We ran transition-state theory on rev-vdW-DF2//r²SCAN+rVV10 on the reaction Ru(PhEt)(Et-chd) → Ru(PhEt)* + Et-chd (Ru(PhEt)(Et-chd) = (1-ethyl-1,4-cyclohexadiene)(ethylbenzene)ruthenium) at a full inhibitor layer of (dimethylamino)trimethylsilane (bound by SiMe3(NMe2) + H* → SiC3H9* + C2H7N; 0.7 per nm²) on methylated amorphous SiO2 (a model of SiOCH), with 2.8 Si-CH3 and 1.4 OH per nm² (1.45 nm² cell, gas at 10 Pa) (remark: not checked against measurements; crowded by its periodic images; no saddle was found; one patch of a glass that a learned potential made; the products lie above the transition state; the slab may have a lower form; with estimated vibrations) and found that its log10 of the net rate per site in s⁻¹, ignoring competing reactions (150 °C) is -35.4, its log10 of the net rate per site in s⁻¹, ignoring competing reactions (250 °C) is -27.8 and its log10 of the net rate per site in s⁻¹, ignoring competing reactions (350 °C) is -22.7.
We ran transition-state theory on rev-vdW-DF2//r²SCAN+rVV10 on the reaction C4H7O* + H2O → C4H8O + OH* at a full inhibitor layer of butanoic acid (bound by nPrCOOH → C4H7O* + O* + ½ H2; 4.0 per nm²) on bare W(110) (1.48 nm² cell, gas at 10 Pa) (remark: r2SCAN+rVV10 missed its lab check on layers' densities and losses; the loss may only thin the layer) and found that its log10 of the net rate per site in s⁻¹, ignoring competing reactions (150 °C) is -3.4, its log10 of the net rate per site in s⁻¹, ignoring competing reactions (250 °C) is -1.6, its log10 of the net rate per site in s⁻¹, ignoring competing reactions (350 °C) is -0.5 and its log10 of the net rate per site in s⁻¹, ignoring competing reactions (450 °C) is -0.1.
We ran transition-state theory on rev-vdW-DF2//r²SCAN+rVV10 on the reaction Mo(CO)6 → Mo(CO)5* + CO* at a full inhibitor layer of bis(dimethylamino)dimethylsilane (bound by SiMe2(NMe2)2 → SiC4H12N* + C2H6N*; 1.1 per nm²) on clean TiN(100) (10 Pa gas pressure, 1.78 nm² cell) (remark: not checked against measurements; no saddle was found; the product can fall back, so it assumes a further step that takes 1 s; the products lie above the transition state; with estimated vibrations) and found that its log10 of the net rate per site in s⁻¹, ignoring competing reactions (150 °C) is -15.5, its log10 of the net rate per site in s⁻¹, ignoring competing reactions (250 °C) is -15.6 and its log10 of the net rate per site in s⁻¹, ignoring competing reactions (350 °C) is -15.6.
When the reaction MoO2Cl2 → MoO2Cl* + Cl* at a full inhibitor layer of butanethiol (bound by BuSH → C4H9S* + H*; 4.4 per nm²), less one molecule per cell, on unpassivated (010)-oriented NiSi (Pnma axes, with b the smallest lattice constant) (10 Pa gas pressure, 1.13 nm² cell) is calculated with transition-state theory on optB88-vdW//r²SCAN+rVV10 (remark: not checked against measurements; from a constrained structure, not a true saddle; the reference layer relaxed to a lower form; the slab has a lower form; the top may be a constrained point on the way into the layer; with estimated vibrations), the log10 of the net rate per site in s⁻¹, ignoring competing reactions (250 °C) is 3.1, the log10 of the net rate per site in s⁻¹, ignoring competing reactions (400 °C) is 2.3 and the log10 of the net rate per site in s⁻¹, ignoring competing reactions (550 °C) is 0.0.
When the reaction O-H* + Ru(EtCp)2 → O-Ru(EtCp)* + EtCpH (Ru(EtCp)2 = bis(ethylcyclopentadienyl)ruthenium) at a full inhibitor layer of butylphosphonic acid (bound by BuPO3H2 + OH* → PC4H10O3* + H2O; 3.8 per nm²), less one molecule per cell, on disordered RuO2 layer on Ru(0001), with 3.8 OH per nm² (a model of ruthenium's native oxide) (1.57 nm² cell, gas at 10 Pa) is calculated with transition-state theory on optB88-vdW//r²SCAN+rVV10 (remark: not checked against measurements; from a constrained structure, not a true saddle; its electronic state is in doubt; one patch of a glass that a learned potential made; the final products' energy is unknown; the reference layer relaxed to a lower form; with estimated vibrations), the log10 of the net rate per site in s⁻¹, ignoring competing reactions (150 °C) is -50.6, the log10 of the net rate per site in s⁻¹, ignoring competing reactions (250 °C) is -41.2 and the log10 of the net rate per site in s⁻¹, ignoring competing reactions (350 °C) is -34.8.
We ran transition-state theory on optB88-vdW//r²SCAN+rVV10 on the reaction Ru(EtCp)2 → C14H17Ru* + H* (by C-H scission; Ru(EtCp)2 = bis(ethylcyclopentadienyl)ruthenium) at a full inhibitor layer of aniline (bound by aniline → C6H6N* + ½ H2; 4.3 per nm²), less one molecule per cell, on clean NiAl(110) (10 Pa gas pressure, 0.92 nm² cell) (remark: not checked against measurements; assumes that the H is carried off; crowded by its periodic images; with estimated vibrations) and found that its log10 of the net rate per site in s⁻¹, ignoring competing reactions (150 °C) is -10.3, its log10 of the net rate per site in s⁻¹, ignoring competing reactions (250 °C) is -8.4 and its log10 of the net rate per site in s⁻¹, ignoring competing reactions (350 °C) is -7.1.
When the reaction Ru(PhEt)(Et-chd) → Ru(PhEt)* + Et-chd (Ru(PhEt)(Et-chd) = (1-ethyl-1,4-cyclohexadiene)(ethylbenzene)ruthenium) on Cl-passivated Si(100)-2×1 with each dimer atom bonded to one Cl (10 Pa gas pressure, 1.18 nm² cell) is calculated with transition-state theory on HSE06-D3(BJ)//r²SCAN+rVV10 (remark: r2SCAN+rVV10 missed its lab check on sticking probabilities; a lower path may exist; a spin crossing wasn't calculated; an electron probably moves on adsorption; crowded by its periodic images; its electronic state is in doubt), the log10 of the net rate per site in s⁻¹, ignoring competing reactions (150 °C) is -12.7, the log10 of the net rate per site in s⁻¹, ignoring competing reactions (250 °C) is -10.4, the log10 of the net rate per site in s⁻¹, ignoring competing reactions (350 °C) is -8.7 and the log10 of the net rate per site in s⁻¹, ignoring competing reactions (450 °C) is -7.5.
We ran transition-state theory on rev-vdW-DF2//r²SCAN+rVV10 on the reaction N-H* + Ru(tmm)(CO)3 → N-Ru(CO)3(tmm·H)* (Ru(tmm)(CO)3 = tricarbonyl(trimethylenemethane)ruthenium) on monoclinic HfO2(001) after amination to coverages of 3.8 nm⁻² bridging NH2 and 3.8 nm⁻² bridging OH (10 Pa gas pressure, 1.06 nm² cell) (remark: this method missed its lab check on sticking probabilities; a lower, reacted state exists; the product can fall back, so it assumes a further step that takes 1 s; the slab has a lower form; with estimated vibrations) and found that its log10 of the net rate per site in s⁻¹, ignoring competing reactions (150 °C) is -17.2, its log10 of the net rate per site in s⁻¹, ignoring competing reactions (250 °C) is -16.4, its log10 of the net rate per site in s⁻¹, ignoring competing reactions (350 °C) is -15.8 and its log10 of the net rate per site in s⁻¹, ignoring competing reactions (450 °C) is -15.4.
We ran transition-state theory on optB88-vdW//r²SCAN+rVV10 on the reaction Hf(MeCp)2Me2 → Hf(MeCp)2Me* + Me* (Hf(MeCp)2Me2 = dimethylbis(methylcyclopentadienyl)hafnium) on OH-terminated a-MoO3 (4.1 OH/nm²) as a model for molybdenum native oxide (10 Pa gas pressure, 1.46 nm² cell) (remark: r2SCAN+rVV10 missed its lab check on sticking probabilities; an upper limit; from a constrained structure, not a true saddle; one patch of a glass that a learned potential made; the product can fall back, so it assumes a further step that takes 1 s; with estimated vibrations) and found that its log10 of the net rate per site in s⁻¹, ignoring competing reactions (150 °C) is 0.2, its log10 of the net rate per site in s⁻¹, ignoring competing reactions (250 °C) is -0.1, its log10 of the net rate per site in s⁻¹, ignoring competing reactions (350 °C) is -0.6 and its log10 of the net rate per site in s⁻¹, ignoring competing reactions (450 °C) is -2.1.
When the reaction SiMe3(NMe2) → SiC4H12N* + CH3* (SiMe3(NMe2) = (dimethylamino)trimethylsilane) on pristine amorphous Al2O3 (10 Pa gas pressure, 1.11 nm² cell) is calculated with transition-state theory on rev-vdW-DF2//r²SCAN+rVV10 (remark: this method missed its lab check on sticking probabilities; one patch of a glass that a learned potential made; the product can fall back, so it assumes a further step that takes 1 s), the log10 of the net rate per site in s⁻¹, ignoring competing reactions (150 °C) is -0.1, the log10 of the net rate per site in s⁻¹, ignoring competing reactions (250 °C) is 2.1, the log10 of the net rate per site in s⁻¹, ignoring competing reactions (350 °C) is 1.6 and the log10 of the net rate per site in s⁻¹, ignoring competing reactions (450 °C) is -0.6.
When the reaction C3H9Si* + H2 → C3H10Si + H* at a full inhibitor layer of (diethylamino)trimethylsilane (bound by SiMe3(NEt2) → C4H10N* + SiC3H9*; 1.3 per nm²) on bare Mo(110) surface (10 Pa gas pressure, 1.54 nm² cell) is calculated with transition-state theory on rev-vdW-DF2//r²SCAN+rVV10 (remark: r2SCAN+rVV10 missed its lab check on layers' densities and losses; a barrierless path may exist; a lower path may exist; the adsorbed product is no minimum; the saddle may be that of another motion), the log10 of the net rate per site in s⁻¹, ignoring competing reactions (150 °C) is -4.7, the log10 of the net rate per site in s⁻¹, ignoring competing reactions (250 °C) is -3.1, the log10 of the net rate per site in s⁻¹, ignoring competing reactions (350 °C) is -2.2 and the log10 of the net rate per site in s⁻¹, ignoring competing reactions (450 °C) is -1.4.
When the reaction Si-H* + MoF6 → Si-F* + MoHF5 on β-Si3N4(0001) with 6.0 Si-H and 6.0 NH per nm² (1.50 nm² cell, gas at 10 Pa) is calculated with transition-state theory on rev-vdW-DF2//r²SCAN+rVV10 (remark: this method missed its lab check on sticking probabilities; includes a rearrangement of the surface; the adsorbed molecule has a nearly broken bond), the log10 of the net rate per site in s⁻¹, ignoring competing reactions (150 °C) is -7.3, the log10 of the net rate per site in s⁻¹, ignoring competing reactions (250 °C) is -5.4, the log10 of the net rate per site in s⁻¹, ignoring competing reactions (350 °C) is -4.5 and the log10 of the net rate per site in s⁻¹, ignoring competing reactions (450 °C) is -3.9.
We ran transition-state theory on r²SCAN+rVV10 on the reaction CoCp2 → C10H9Co* + H* (by C-H scission; CoCp2 = bis(cyclopentadienyl)cobalt) at a full inhibitor layer of acetic acid (bound by AcOH → C2H3O2* + ½ H2; 7.6 per nm²) on bare Ru(0001) (1.57 nm² cell, gas at 10 Pa) (remark: not checked against measurements; from a constrained structure, not a true saddle; the final products' energy is unknown; the inhibitors move aside, over an unknown barrier; with estimated vibrations) and found that its log10 of the net rate per site in s⁻¹, ignoring competing reactions (150 °C) is -60.2, its log10 of the net rate per site in s⁻¹, ignoring competing reactions (250 °C) is -48.8 and its log10 of the net rate per site in s⁻¹, ignoring competing reactions (350 °C) is -41.1.
When the reaction O-H* + Ru(tmm)(CO)3 → O-Ru(CO)3(tmm·H)* (Ru(tmm)(CO)3 = tricarbonyl(trimethylenemethane)ruthenium) at a full inhibitor layer of (dimethylamino)trimethylsilane (bound by SiMe3(NMe2) + H* → SiC3H9* + C2H7N; 2.8 per nm²) on wurtzite CoO(0001) with 5.7 bridging OH per nm² (a model of cobalt's native oxide) (1.40 nm² cell, gas at 10 Pa) is calculated with transition-state theory on optB88-vdW//r²SCAN+rVV10 (remark: not checked against measurements; from a constrained structure, not a true saddle; the final products' energy is unknown; this method nearly closes the oxide's gap; with estimated vibrations), the log10 of the net rate per site in s⁻¹, ignoring competing reactions (150 °C) is -52.6, the log10 of the net rate per site in s⁻¹, ignoring competing reactions (250 °C) is -42.7 and the log10 of the net rate per site in s⁻¹, ignoring competing reactions (350 °C) is -35.9.
We ran transition-state theory on rev-vdW-DF2//r²SCAN+rVV10 on the reaction Hf(NMe2)4 → Hf(NMe2)3* + NMe2* (Hf(NMe2)4 = tetrakis(dimethylamido)hafnium) on clean tetragonal W2N(001) with a β-Mo2N-type structure (10 Pa gas pressure, 1.46 nm² cell) (remark: this method missed its lab check on sticking probabilities; its electronic state is in doubt; the product can fall back, so it assumes a further step that takes 1 s; the saddle may be that of another motion; the slab has a lower form; with estimated vibrations) and found that its log10 of the net rate per site in s⁻¹, ignoring competing reactions (150 °C) is -2.2, its log10 of the net rate per site in s⁻¹, ignoring competing reactions (250 °C) is -1.9, its log10 of the net rate per site in s⁻¹, ignoring competing reactions (350 °C) is -1.6 and its log10 of the net rate per site in s⁻¹, ignoring competing reactions (450 °C) is -1.4.
When the reaction Ru(PhEt)(Et-chd) → RuC8H12* + C8H10* (and then C8H10 leaves to the gas; Ru(PhEt)(Et-chd) = (1-ethyl-1,4-cyclohexadiene)(ethylbenzene)ruthenium) on amorphous Ta2O5 with 4.7 OH/nm² (10 Pa gas pressure, 1.27 nm² cell) is calculated with transition-state theory on r²SCAN+rVV10 (remark: this method missed its lab check on sticking probabilities; a lower path may exist; an upper limit; crowded by its periodic images; one patch of a glass that a learned potential made; the saddle may be that of another motion; the slab has a lower form), the log10 of the net rate per site in s⁻¹, ignoring competing reactions (150 °C) is -7.1, the log10 of the net rate per site in s⁻¹, ignoring competing reactions (250 °C) is -4.6, the log10 of the net rate per site in s⁻¹, ignoring competing reactions (350 °C) is -4.0 and the log10 of the net rate per site in s⁻¹, ignoring competing reactions (450 °C) is -3.6.
We ran transition-state theory on HSE06-D3(BJ)//r²SCAN+rVV10 on the reaction C2H5O* + H2O → EtOH + OH* at a full inhibitor layer of ethanol (bound by EtOH + OH* → C2H5O* + H2O; 5.6 per nm²) on Cu2O(100) with 5.6 bridging OH per nm² (a model of copper's native oxide) (1.43 nm² cell, gas at 10 Pa) (remark: r2SCAN+rVV10 missed its lab check on layers' densities and losses) and found that its log10 of the net rate per site in s⁻¹, ignoring competing reactions (150 °C) is -7.8, its log10 of the net rate per site in s⁻¹, ignoring competing reactions (250 °C) is -6.1, its log10 of the net rate per site in s⁻¹, ignoring competing reactions (350 °C) is -4.9 and its log10 of the net rate per site in s⁻¹, ignoring competing reactions (450 °C) is -4.1.
We ran transition-state theory on rev-vdW-DF2//r²SCAN+rVV10 on the reaction Ru(C5H5)* + H2 → RuH(C5H5)* + H* (with that H on an atom that held the fragment) on amorphous TiO2 with 4.1 OH per nm², carrying the product of O-H* + RuCp2 → O-Ru(C5H5)* + CpH (1.46 nm² cell, gas at 10 Pa) (remark: not checked against measurements; a lower path may exist; includes a rearrangement of the surface; one patch of a glass that a learned potential made; the path runs on past a lower product; the product can fall back, so it assumes a further step that takes 1 s) and found that its log10 of the net rate per site in s⁻¹, ignoring competing reactions (150 °C) is -15.4, its log10 of the net rate per site in s⁻¹, ignoring competing reactions (250 °C) is -14.5, its log10 of the net rate per site in s⁻¹, ignoring competing reactions (350 °C) is -13.9 and its log10 of the net rate per site in s⁻¹, ignoring competing reactions (450 °C) is -13.5.
When the reaction CoCp(CO)2 → Co(CO)2* + C5H5* (CoCp(CO)2 = dicarbonyl(cyclopentadienyl)cobalt) at a full inhibitor layer of acetylacetone (enol) (bound by Hacac → C5H7O2* + ½ H2; 2.7 per nm²) on bare Co(0001) (1.47 nm² cell, gas at 10 Pa) is calculated with transition-state theory on r²SCAN+rVV10 (remark: not checked against measurements; a higher saddle may lie on the way; an unconfirmed saddle; the inhibitors move aside, over an unknown barrier; the product can fall back, so it assumes a further step that takes 1 s; with estimated vibrations), the log10 of the net rate per site in s⁻¹, ignoring competing reactions (150 °C) is -26.0, the log10 of the net rate per site in s⁻¹, ignoring competing reactions (250 °C) is -21.5 and the log10 of the net rate per site in s⁻¹, ignoring competing reactions (350 °C) is -19.7.
When the reaction HfCp(OMe)3 → Hf(C5H5)(OMe)2* + OMe* (HfCp(OMe)3 = (cyclopentadienyl)trimethoxohafnium) at a full inhibitor layer of acetylacetone (enol) (bound by Hacac → C5H7O2* + ½ H2; 2.7 per nm²) on bare Cu(111) surface (10 Pa gas pressure, 1.48 nm² cell) is calculated with transition-state theory on optB88-vdW//r²SCAN+rVV10 (remark: not checked against measurements; a product has no bond to the surface, and might desorb; an unconfirmed saddle; the inhibitors move aside, over an unknown barrier; the product can fall back, so it assumes a further step that takes 1 s; with estimated vibrations), the log10 of the net rate per site in s⁻¹, ignoring competing reactions (150 °C) is -5.3, the log10 of the net rate per site in s⁻¹, ignoring competing reactions (250 °C) is -7.4 and the log10 of the net rate per site in s⁻¹, ignoring competing reactions (350 °C) is -8.8.
When the reaction O-H* + Hf(NMe2)4 → O-Hf(NMe2)3* + HNMe2 (Hf(NMe2)4 = tetrakis(dimethylamido)hafnium) at a full inhibitor layer of (dimethylamino)trimethylsilane (bound by SiMe3(NMe2) + H* → SiC3H9* + C2H7N; 2.8 per nm²), less one molecule per cell, on hydroxylated wurtzite ZnO(0001), with 5.6 bridging OH per nm² (1.44 nm² cell, gas at 10 Pa) is calculated with transition-state theory on HSE06-D3(BJ)//r²SCAN+rVV10 (remark: not checked against measurements; other bonds change too; the polar slab has an unscreened field; with estimated vibrations), the log10 of the net rate per site in s⁻¹, ignoring competing reactions (150 °C) is 4.1, the log10 of the net rate per site in s⁻¹, ignoring competing reactions (250 °C) is 3.8 and the log10 of the net rate per site in s⁻¹, ignoring competing reactions (350 °C) is 2.2.